Relaxed structures from a DFT study of atomic Br adsorbed on Mo(321) precovered with 7.2 Br per nm²

They can include metastable forms and reference structures, such as a clean host or a free molecule. Learned potentials proposed many of the starting structures, and made any amorphous part.

A slab (Br9Mo66), relaxed in rev-vdW-DF2 with the first 30 atoms held:
75
Lattice="9.9571 0 0 -1.9914 11.1768 0 0 0 25" pbc="T T F"
Mo 0 0 6
Mo 7.966 1.863 6
Mo 5.974 3.726 6
Mo 3.983 5.588 6
Mo 1.991 7.451 6
Mo 0 9.314 6
Mo 2.987 0.532 6.841
Mo 0.996 2.395 6.841
Mo 8.961 4.258 6.841
Mo 6.97 6.121 6.841
Mo 4.978 7.983 6.841
Mo 2.987 9.846 6.841
Mo 5.974 1.065 7.683
Mo 3.983 2.927 7.683
Mo 1.991 4.79 7.683
Mo 0 6.653 7.683
Mo 7.966 8.516 7.683
Mo 5.974 10.379 7.683
Mo 8.961 1.597 8.525
Mo 6.97 3.46 8.525
Mo 4.978 5.322 8.525
Mo 2.987 7.185 8.525
Mo 0.996 9.048 8.525
Mo -0.996 10.911 8.525
Mo 3.983 0.266 9.366
Mo 1.991 2.129 9.366
Mo 0 3.992 9.366
Mo 7.966 5.854 9.366
Mo 5.974 7.717 9.366
Mo 3.983 9.58 9.366
Mo 6.985 0.795 10.204
Mo 4.998 2.669 10.233
Mo 3.005 4.514 10.206
Mo 1.015 6.394 10.221
Mo -0.975 8.251 10.2
Mo 6.986 10.111 10.229
Mo 0.019 1.312 11.028
Mo 2.033 8.779 11.037
Mo 0.047 10.625 11.047
Mo 7.992 3.173 11.079
Mo 6.006 5.042 11.065
Mo 4.03 6.888 11.056
Mo 2.979 1.852 11.858
Mo 1.01 3.73 11.902
Mo -0.976 5.589 11.859
Mo 7.005 7.419 11.909
Mo 4.989 9.324 11.896
Mo 3.031 11.171 11.921
Mo 5.984 2.321 12.735
Mo 2.025 6.111 12.713
Mo 0.071 7.931 12.744
Mo 8.004 9.783 12.701
Mo 7.985 0.487 12.84
Mo 3.958 4.193 12.801
Mo 1.022 1.081 13.437
Mo 8.982 2.934 13.453
Mo 5.022 6.71 13.478
Mo 3.071 8.514 13.46
Mo 0.999 10.414 13.478
Mo 6.948 4.78 13.584
Mo 3.911 1.496 14.342
Mo 1.964 3.477 14.289
Mo -0.089 5.318 14.283
Mo 8.014 7.203 14.319
Mo 6.025 8.985 14.338
Mo 3.889 10.922 14.412
Br 4.895 4.895 15.3
Br 0.109 8.754 15.367
Br 8.285 0.167 15.529
Br 8.208 3.834 15.837
Br 1.713 1.488 16.03
Br 3.624 8.804 16.028
Br 1.584 5.177 16.286
Br 5.191 1.214 16.546
Br 6.968 7.795 16.594

A slab (Br9Mo66), relaxed in rev-vdW-DF2 with the first 30 atoms held:
75
Lattice="9.9571 0 0 -1.9914 11.1768 0 0 0 25" pbc="T T F"
Mo 0 0 6
Mo 7.966 1.863 6
Mo 5.974 3.726 6
Mo 3.983 5.588 6
Mo 1.991 7.451 6
Mo 0 9.314 6
Mo 2.987 0.532 6.841
Mo 0.996 2.395 6.841
Mo 8.961 4.258 6.841
Mo 6.97 6.121 6.841
Mo 4.978 7.983 6.841
Mo 2.987 9.846 6.841
Mo 5.974 1.065 7.683
Mo 3.983 2.927 7.683
Mo 1.991 4.79 7.683
Mo 0 6.653 7.683
Mo 7.966 8.516 7.683
Mo 5.974 10.379 7.683
Mo 8.961 1.597 8.525
Mo 6.97 3.46 8.525
Mo 4.978 5.322 8.525
Mo 2.987 7.185 8.525
Mo 0.996 9.048 8.525
Mo -0.996 10.911 8.525
Mo 3.983 0.266 9.366
Mo 1.991 2.129 9.366
Mo 0 3.992 9.366
Mo 7.966 5.854 9.366
Mo 5.974 7.717 9.366
Mo 3.983 9.58 9.366
Mo 6.988 0.788 10.206
Mo 4.997 2.668 10.22
Mo 3.008 4.525 10.199
Mo 1.011 6.386 10.23
Mo -0.981 8.246 10.204
Mo 6.989 10.12 10.234
Mo 6.015 5.053 11.037
Mo 4.029 6.899 11.047
Mo 2.01 8.763 11.028
Mo 0.032 1.316 11.065
Mo 8.013 3.162 11.055
Mo 0.026 10.624 11.08
Mo 4.992 0.003 11.902
Mo 3.007 1.863 11.859
Mo 1.031 3.694 11.909
Mo -0.986 5.598 11.896
Mo 7.013 7.445 11.922
Mo 4.971 9.303 11.857
Mo 6.009 2.385 12.712
Mo 4.054 4.205 12.743
Mo 2.031 6.058 12.701
Mo 7.974 9.773 12.735
Mo 7.941 0.467 12.802
Mo 0.02 7.939 12.84
Mo 3.014 8.533 13.437
Mo 9.005 2.984 13.478
Mo 7.054 4.788 13.459
Mo 4.981 6.688 13.479
Mo 1.015 10.385 13.454
Mo 0.974 1.055 13.584
Mo 3.896 1.594 14.282
Mo 2.036 3.479 14.32
Mo 0.052 5.257 14.338
Mo 5.902 8.947 14.342
Mo 3.955 10.931 14.29
Mo 7.87 7.198 14.412
Br 8.879 1.171 15.3
Br 4.096 5.025 15.366
Br 0.317 7.619 15.53
Br 2.234 0.112 15.837
Br 7.611 5.079 16.028
Br 3.703 8.938 16.03
Br 5.566 1.448 16.289
Br 7.181 8.667 16.545
Br 0.995 4.072 16.597

A slab (Br9Mo66), relaxed in rev-vdW-DF2 with the first 30 atoms held:
75
Lattice="9.9571 0 0 -1.9914 11.1768 0 0 0 25" pbc="T T F"
Mo 0 0 6
Mo 7.966 1.863 6
Mo 5.974 3.726 6
Mo 3.983 5.588 6
Mo 1.991 7.451 6
Mo 0 9.314 6
Mo 2.987 0.532 6.841
Mo 0.996 2.395 6.841
Mo 8.961 4.258 6.841
Mo 6.97 6.121 6.841
Mo 4.978 7.983 6.841
Mo 2.987 9.846 6.841
Mo 5.974 1.065 7.683
Mo 3.983 2.927 7.683
Mo 1.991 4.79 7.683
Mo 0 6.653 7.683
Mo 7.966 8.516 7.683
Mo 5.974 10.379 7.683
Mo 8.961 1.597 8.525
Mo 6.97 3.46 8.525
Mo 4.978 5.322 8.525
Mo 2.987 7.185 8.525
Mo 0.996 9.048 8.525
Mo -0.996 10.911 8.525
Mo 3.983 0.266 9.366
Mo 1.991 2.129 9.366
Mo 0 3.992 9.366
Mo 7.966 5.854 9.366
Mo 5.974 7.717 9.366
Mo 3.983 9.58 9.366
Mo 6.99 0.798 10.201
Mo 4.994 2.671 10.231
Mo 3.007 4.523 10.201
Mo 1.011 6.396 10.23
Mo -0.976 8.249 10.201
Mo 6.985 10.121 10.23
Mo 0.039 1.314 11.073
Mo 8.009 3.167 11.058
Mo 6.013 5.04 11.074
Mo 4.026 6.893 11.058
Mo 2.03 8.766 11.073
Mo 0.044 10.618 11.058
Mo 3.006 1.87 11.855
Mo 1.016 3.719 11.902
Mo -0.978 5.595 11.854
Mo 6.99 7.444 11.904
Mo 4.997 9.322 11.855
Mo 3.007 11.17 11.903
Mo 5.995 2.322 12.707
Mo 2.012 6.049 12.706
Mo 7.986 9.774 12.705
Mo 7.95 0.46 12.805
Mo 3.966 4.187 12.805
Mo -0.017 7.912 12.805
Mo 1.008 1.03 13.48
Mo 8.959 3.059 13.488
Mo 6.983 4.755 13.484
Mo 4.974 6.787 13.489
Mo 2.999 8.481 13.482
Mo 0.992 10.513 13.489
Mo 3.915 1.55 14.346
Mo 1.986 3.433 14.334
Mo -0.067 5.275 14.342
Mo 7.96 7.158 14.332
Mo 5.907 9.001 14.346
Mo 3.978 10.884 14.332
Br 8.978 1.183 15.255
Br 4.983 4.911 15.253
Br 1.004 8.638 15.255
Br 5.714 1.477 16.241
Br 1.721 5.203 16.245
Br 7.695 8.915 16.25
Br 2.324 1.802 16.421
Br 8.279 5.505 16.407
Br 4.303 9.244 16.414

A slab (Br9Mo66), relaxed in rev-vdW-DF2 with the first 30 atoms held:
75
Lattice="9.9571 0 0 -1.9914 11.1768 0 0 0 25" pbc="T T F"
Mo 0 0 6
Mo 7.966 1.863 6
Mo 5.974 3.726 6
Mo 3.983 5.588 6
Mo 1.991 7.451 6
Mo 0 9.314 6
Mo 2.987 0.532 6.841
Mo 0.996 2.395 6.841
Mo 8.961 4.258 6.841
Mo 6.97 6.121 6.841
Mo 4.978 7.983 6.841
Mo 2.987 9.846 6.841
Mo 5.974 1.065 7.683
Mo 3.983 2.927 7.683
Mo 1.991 4.79 7.683
Mo 0 6.653 7.683
Mo 7.966 8.516 7.683
Mo 5.974 10.379 7.683
Mo 8.961 1.597 8.525
Mo 6.97 3.46 8.525
Mo 4.978 5.322 8.525
Mo 2.987 7.185 8.525
Mo 0.996 9.048 8.525
Mo -0.996 10.911 8.525
Mo 3.983 0.266 9.366
Mo 1.991 2.129 9.366
Mo 0 3.992 9.366
Mo 7.966 5.854 9.366
Mo 5.974 7.717 9.366
Mo 3.983 9.58 9.366
Mo 6.989 0.806 10.233
Mo 4.997 2.651 10.206
Mo 3.006 4.532 10.221
Mo 1.017 6.388 10.2
Mo -0.98 8.248 10.23
Mo 6.985 10.109 10.204
Mo 4.024 6.916 11.037
Mo 2.038 8.762 11.047
Mo 0.019 10.626 11.028
Mo 0.026 1.31 11.079
Mo 7.997 3.179 11.065
Mo 6.022 5.025 11.056
Mo 3.001 1.867 11.902
Mo 1.015 3.726 11.859
Mo -0.961 5.556 11.909
Mo 6.98 7.461 11.895
Mo 5.022 9.308 11.921
Mo 2.979 11.166 11.857
Mo 7.976 0.46 12.734
Mo 4.017 4.249 12.713
Mo 2.063 6.069 12.745
Mo 0.038 7.92 12.701
Mo 5.949 2.33 12.801
Mo 7.985 9.801 12.841
Mo 1.023 10.396 13.436
Mo 1.016 1.071 13.453
Mo 7.013 4.847 13.478
Mo 5.063 6.652 13.46
Mo 2.99 8.55 13.478
Mo 8.938 2.917 13.585
Mo 3.955 1.615 14.29
Mo 1.903 3.455 14.283
Mo 0.047 5.34 14.319
Mo 8.016 7.12 14.339
Mo 3.912 10.809 14.342
Mo 5.88 9.06 14.412
Br 6.886 3.032 15.3
Br 2.099 6.893 15.367
Br -1.672 9.48 15.529
Br 0.242 1.97 15.837
Br 5.617 6.943 16.028
Br 1.714 10.802 16.029
Br 3.574 3.314 16.288
Br 5.192 10.53 16.546
Br -0.998 5.931 16.594
